First-principles data

zinc-blende carborundum, point defect Co_Si, N↑ − N↓ equivalent to 3 μB at q = 0 and 4 μB at q = -1, higher-lying local minimum at q = 0
functional: DD-r2SCAN
remark: the spin is unsure
charge-state transition level (0/-) referenced to the VBM: 1.09 eV
charge-state transition level (0/-) under the CBM: 1.51 eV

h-boron nitride, N_B–B_N complex, at the measured lattice, charge 0, atom: B with 2 N at 1.34 to 1.44 Å and 1 B at 1.67 Å, 1.1 Å from the defect
functional: PBEsol ΔSCF on r2SCAN geometries
remark: such values missed their lab check, which had only other elements
B 1s core-electron binding energy shift (ΔCEBE) relative to the pristine lattice: -1.59 eV

MgO(100) surface without adsorbates, recoil ejection of Mg from the surface, Mg recoil at polar 50° from the outward normal, random open azimuth, Mg 0.04 Å below the topmost atom with 5 bonds to surface O atoms, 1.41 nm² slab cell, 0 K
functional: r2SCAN+rVV10 on r2SCAN geometries
remark: not checked against measurements
energy cost of removing a neutral magnesium atom with all atomic positions fixed: 11.31 eV

interstitial O near the interface of Al2SiO5 on GaN(0001), 1.3 Å into the amorphous Al2SiO5 from interface 2, the N face, (000-1), of GaN against Al2SiO5, bonded to 2 Al + 1 Si at charge +2, bonded to 3 Al at charge -2
functional: TASK
remark: one site in one model; a metastable level in HSE06; the defect moves or rebonds away from this site; its depth differs with its charge; the same calculation in HSE06 missed its lab check
defect transition level (0/-1) above EV of GaN: 2.00 eV

Ru(acac)3* ⟶ Ru(acac)2* + acac* over Ru(10-15) at a precoverage of 5.9 CO nm⁻², 1.69 nm² cell, acac: acetylacetonate
functional: rev-vdW-DF2
remark: this method missed its lab check on clean surfaces' barriers
reaction barrier measured from the adsorbed reactant: 0.26 eV
difference in gas-referenced transition-state energy between the covered and clean surfaces (covered − clean): 1.08 eV

amorphous In-Ga-Zn-O (In:Ga:Zn = 3:1:1), O atom (bonded to 1 In and 2 Ga; 2.69 Å from the defect) at an O vacancy holding one H (charge +1; as H on metal; the missing O was bonded to 2 In, 1 Ga and 1 Zn; nearest metals Ga at 1.8 Å, Zn at 2.3 Å, In at 2.6 Å, In at 2.9 Å and In at 3.1 Å)
functional: r2SCAN
remark: such values missed their lab check; a learned potential made the glass
electric quadrupole coupling constant C_Q of the O-17 nucleus: 4.86 MHz
EFG asymmetry parameter η: 0.54

gaseous SnMe3(acac), name: (acetylacetonato)trimethyltin
functional: binary-encounter-Bethe (BEB) theory on G0W0 levels//ωB97X-D3(BJ)
remark: not checked against measurements
electron-impact TICS at 70 eV: 30.0 Å²
electron-impact TICS at 100 eV: 29.2 Å²
electron-impact TICS at 200 eV: 23.1 Å²
electron-impact TICS at 500 eV: 13.5 Å²
electron-impact TICS at 1000 eV: 8.18 Å²

OH⁻-driven aqueous cleavage of the Si-N bond in the Si-rich SiN_x model cluster Si(SiH3)3-NHSiH3, with 3 extra explicit water molecules and 1 M etchant, via an associative route
functional: PBE0-D3(BJ)/SMD//B3LYP-D4
remark: this method missed its lab check; the change with temperature is unreliable; ωB97M-V's Si-N barriers are far below those from measured etch rates
log10 k (Eyring, per bond, k in s⁻¹, 80 °C, 1 M etchant): 1.5

zinc-blende gallium monoarsenide in F-43m, cubic, Zn_Ga–Si_As complex, charge -1, spin 1/2, about C3v symmetry, nucleus: As with 4 Ga at 2.45 to 2.48 Å, 3.95 Å from the atom with the most spin, mean of 3 alike
functional: PBEsol on HSE06 geometries
remark: rough, as it's sensitive to the k-mesh
arsenic-75 quadrupolar coupling constant CQ: -6.95 MHz

zinc-blende cadmium(II) telluride in F-43m, cubic, point defect Re_Cd, total magnetic moment 1 μB for q = +2 and 0 μB for q = +1
functional: HISS
remark: such barriers missed their lab check, and real ones can be far lower
classical activation energy for electron capture at charge +2, from the CC diagram: 1.59 eV
Eb (Marcus), electron capture, q = +2: 2.09 eV
classical hole-capture energy barrier from the crossing of the configuration-coordinate curves, initial charge +1: 0.02 eV
Marcus barrier for hole capture in charge state +1: 0.01 eV

theta-aluminum(III) oxide, H_i–Mg_Al complex, charge -1, spin 1/2, on the Al site with 6 O at a mean 1.93 Å, about C1 symmetry, nucleus: Mg with 6 O at 1.97 to 2.12 Å, part of the defect, 2.52 Å from the atom with the most spin
functional: r2SCAN on HSE06 geometries
remark: this charge is never the stable one; the isotropic part lacks core polarization
isotropic part of the ²⁵Mg hyperfine tensor: 0.86 MHz
²⁵Mg axial hyperfine parameter b (A∥ = a + 2b): -0.14 MHz

amorphous indium zinc oxide with an atomic In:Zn ratio of 1:1, Zn atom (with a share of the trapped electrons; neighbours O at 1.93, 2.04 and 2.14 Å; nearest metal In at 2.77 Å; 3.76 Å from the defect) at interstitial H (charge -1; as a hydroxyl; nearest metals Zn at 2.5 Å, Zn at 2.7 Å, In at 2.8 Å, In at 2.8 Å and In at 3.0 Å)
functional: r2SCAN
remark: a learned potential made the glass; it may ionize in a larger cell; metals trap two of the electrons, and in HSE06 such forms are almost never as stable as charge +1
defect-induced increase in the s-electron population of the atom's sphere: 0.04

rutile germanium(IV) oxide, point defect Ru_Ge, charge +1, spin 3/2, about D2h symmetry, nucleus: Ge with 6 O at 1.87 to 1.95 Å, 3.48 Å from the atom with the most spin, mean of 4 alike
functional: HSE06
net unpaired spin inside the atomic Voronoi polyhedron: 0.002 electrons
p contribution to the site's PAW-sphere spin magnetisation: 0.001 electrons
d-orbital spin population in the atom's PAW sphere: 0.001 electrons

amorphous gallium zinc oxide with an atomic Ga:Zn ratio of 1:1, O atom (bonded to 1 Ga and 3 Zn; 3.26 Å from the defect) at an O vacancy holding two H (charge 0; as two H on metals; the missing O was bonded to 2 Ga and 1 Zn; nearest metals Ga at 1.7 Å, Ga at 2.0 Å, Zn at 2.4 Å, Zn at 3.0 Å and Zn at 3.3 Å)
functional: r2SCAN
remark: not checked against measurements; a learned potential made the glass; with the core hole its sign may differ
initial-state O 1s core-level shift (CLS) from the mean O binding energy in the defect-free film: 0.23 eV
O 1s binding energy shift without final-state effects, relative to the same atom in the absence of the defect: 0.07 eV

outward P diffusion at Cu(100), θ = 1.7 P atoms nm⁻², segregation from the preferred site 2.15–4.3 Å deep to the preferred surface site
functional: rev-vdW-DF2
remark: not checked against measurements; the saddle leads to a state with a displaced host atom
overall ΔE‡ (no ZPE correction): 0.21 eV
zero-point vibrational energy (ZPVE) correction to the barrier height: -0.02 eV
ν0(300 °C): 5.9e+12 s⁻¹

otherwise clean GaSb(110), reaction AsH2* → AsH* + H* (decomposition of an adsorbed fragment; the group's H moves to a surface Sb atom that is three or more bonds from its site, and its As atom bonds to a surface Ga atom that is two bonds from its site) at two bonded surface atoms (Ga-AsH2 and Sb-H), 1.58 nm² cell
functional: r2SCAN+rVV10
remark: not checked against measurements; the surface rearranged as it relaxed
energy of reaction: 1.38 eV
best-site reaction energy to the product, among the sites sampled: 0.35 eV

CoSi2 in Fm-3m, Cr migration by the interstitial mechanism
functional: PBEsol on r2SCAN geometries
magnetic moment of Cr at the transition state: 1.57 μ_B

B interstitial at the coincidence-site interface between Si-terminated CoSi2(111) and Ta-terminated WC-type TaN(0001), one impurity atom per 0.86 nm², near-coincidence match of 7:12 surface cells, in-plane rotation 10.9°, misfit accommodated by straining TaN -2.2% and -2.2%
functional: RPBE
remark: not checked against measurements; an idealized interface, with no sites tried inside the TaN; it's nearly two separate defects in one place
segregation energy from its most stable form, which pushes one Co off its site into an interstice, in bulk CoSi2 (negative if bound) (most stable site): -1.09 eV

additional O atom in a-Mo2C, ensemble average over cells, tunneling effects ignored
functional: RPBE + harmonic transition-state theory on rescaled r2SCAN geometries and vibrations
remark: not checked against measurements; a most stable site has a host atom moved to another place, and a lower one may have been missed; for H in metallic glasses such barriers are mostly above the measured ones; a learned potential made the glass; may be off by several orders of magnitude
log₁₀(D/m² s⁻¹) at 25 °C: -46.3
log₁₀(D/m² s⁻¹) at 100 °C: -38.3

monoclinic gallium sesquioxide, Ge_Ga–F_O complex, charge 0, on the O site with 3 Ga at 1.84 to 1.94 Å and the Ga site with 4 O at 1.84 to 1.87 Å, atom: F with 2 Ga at 1.84 to 1.93 Å and 1 O at 2.38 Å, part of the defect
functional: HSE06 ΔSCF on r2SCAN geometries
remark: such values missed their lab check, which had only other elements
F 1s XPS chemical shift vs. F on the O site (q = +1): -1.35 eV

cubic gold dialuminide (AuAl2) in Fm-3m, cubic, B bound to the Al vacancy, B coordinated by 7 Al and 1 Au, one Au displaced from its lattice site onto the Al sublattice
functional: r2SCAN+rVV10 on rescaled r2SCAN geometries
remark: not checked against measurements; the lowest interstitial has a host atom off its site, which may take a high barrier to reach
ZPE-uncorrected E_bind(B_i–vacancy) with attraction taken as positive: 2.26 eV
energy released when the vacancy captures an interstitial B atom (positive if exothermic, with r²SCAN zero-point correction): 2.26 eV

hexagonal dipalladium silicide (Pd2Si) in P-62m, hexagonal, point defect W_i
functional: r2SCAN
remark: not checked against measurements; a lower, disordered structure isn't counted; it pushes an atom of Pd off its site
E_sol(W) vs. bulk W: 2.74 eV

OH-terminated α-cristobalite SiO2(101) with 4.9 single Si-OH groups per nm², band of the O-H stretch of weakly hydrogen-bonded OH bonded to Si (the lower in wavenumber of 2 such; one mode per cell) at the reacting site before the step O-H* + SiH2I2 → O-SiH2I* + HI, in-plane cell area of 1.6 nm²
functional: rev-vdW-DF2
remark: such values missed their lab check in r2SCAN+rVV10
harmonic vibrational frequency: 3540 1/cm

Ru diffusion along the symmetrical [1-10] tilt boundary (Σ = 3, (111) boundary plane) in face-centred cubic Rh
functional: r2SCAN
remark: this method missed its lab check
ΔE_sub of Ru relative to the most stable Ru state there: 0.00 eV
energy of the Ru–vacancy pair on the Rh lattice sites above the Ru ground-state configuration there: 1.58 eV

gaseous Co(OOH)(CO)3
functional: ωB97M-V//ωB97X-D3(BJ)
singlet–triplet gap (ES − ET): 33.1 kJ mol⁻¹

gaseous RuI2(CO)4, name: tetracarbonyldiiodoruthenium
functional: binary-encounter-Bethe (BEB) theory on G0W0 levels//ωB97X-D3(BJ)
remark: not checked against measurements
k_ion (Maxwellian electrons, kBT = 2 eV): 1.6e-15 m³/s
k_ion (Maxwellian electrons, kBT = 3 eV): 1e-14 m³/s
k_ion (Maxwellian electrons, kBT = 5 eV): 5.2e-14 m³/s
k_ion (Maxwellian electrons, kBT = 10 eV): 2.2e-13 m³/s

HfO2:Sc (Pca2₁, 6.25% cation-site substitution, 1.56% of O sites vacant for charge balance), (111) layer under equibiaxial strain of -2%, one Hf30Sc2O63 special quasi-random cell, domain-wall-free switching with interchange of spacer and polar sublayers
functional: r2SCAN+rVV10
remark: this method missed its lab check; real films switch at far lower fields
Ec (intrinsic, max. path slope, forward): 14.0 MV/cm
Ec (intrinsic, max. path slope, backward): 12.9 MV/cm

c-diindium trioxide, point defect Ir_In, In site in a shell of 6 O, mean radius 2.18 Å, charge states +1 and 0 with net moments of 1 μB and 0 μB respectively
functional: HSE06 + one-dimensional multiphonon theory
remark: the carrier changes its orbital on the way; the host also self-traps holes; from an extrapolated curve; other routes probably dominate; such values missed their lab check badly, and real capture can be far faster
direct multiphonon-emission cross section for valence-band hole capture at 300 K, q = 0: 2.9e-22 cm²
direct multiphonon-emission cross section for valence-band hole capture at 150 K, q = 0: 6.1e-23 cm²
direct multiphonon-emission cross section for valence-band hole capture at 450 K, q = 0: 2.1e-21 cm²
direct multiphonon rate coefficient for hole capture at T = 300 K into the defect with initial charge q = 0: 1.5e-15 cm³/s
local Arrhenius activation energy of the cross-section for capturing a hole at charge 0, near 300 K: 0.10 eV

polar orthorhombic Hf0.5Zr0.5O2(111) thin film (space group Pca2_1) with platinum (111) top and bottom electrodes shorted together, 6 cation planes thick, ordered alloy, fcc Pt strained to fit the film, abrupt single-domain model, polarization counted from cubic fluorite, with 1/2 N added for each outermost cation at its top interface, polarized away from the top interface, at the interface that the polarization points away from
functional: r2SCAN+rVV10
remark: not checked against measurements; an electrode reconstructed
d_int (last cation plane of the film to first plane of the electrode): 3.58 Å
buckling of the first electrode layer: 0.54 Å
areal Bader charge density of the nearer half of the electrode: 1.62 e/nm²
average Bader charge per N atom in the film's outermost N layer: -0.33 e
average Bader charge per O atom in the film's outermost O layer: -1.22 e
maximum height of the film's N atoms above its outermost cation plane: 1.91 Å

initially clean Ge(100)-p(2×2) (asymmetric dimers) with 6.3 O/nm² added, recoil ejection of GeO from the surface, kick along the outward normal to the group GeO as a whole with ligands that it shared with its neighbours, which has 1 Ge-O and 1 O-Ge bonds to the surface and whose Ge is outermost, 1.28 nm² cell at 0 K, one trajectory after a recoil of 7.037 eV
functional: r2SCAN molecular dynamics
net spin moment inside the atomic spheres of the GeO at 14.9 fs: 0.00 μ_B
net spin moment inside the atomic spheres of the GeO at 32.14 fs: 0.00 μ_B
net spin moment inside the atomic spheres of the GeO at 56.14 fs: 0.00 μ_B
net spin moment inside the atomic spheres of the GeO at 86.14 fs: 0.00 μ_B
net spin moment inside the atomic spheres of the GeO at 125.14 fs: 0.00 μ_B
net spin moment inside the atomic spheres of the GeO at 170.14 fs: 0.00 μ_B

a 5-atom Pd cluster on monolayer MoSe2, lowest heaped or upright form
functional: r2SCAN+rVV10
shortest Pd-Pd internuclear distance in the cluster: 2.59 Å
shortest adsorbate–Se(surface) distance: 2.38 Å
net atomic charge summed over the cluster, Bader method: 0.03 e
net Hirshfeld spin moment of the cluster: 0.0 μ_B
adhesion energy relative to the free cluster frozen in its supported geometry (positive = bound): 5.16 eV

bare (110)-oriented tantalum surface, ordered monolayer of C6H6O (R-OH → RO* + ½ H2, R = phenyl), 4.35 molecules per square nanometre, with 2 in the computational cell
functional: rev-vdW-DF2
remark: this kind of calculation missed its lab check; such changes were mostly too negative; a ring has leant over, and binds through its carbons
change in work function after coating (Δφ): -1.90 eV